First-principles data

## Na2SrSnSe4 in I-42m
rMS-RPBEl results
m_h* (harmonic average over directions): 1.151 m_0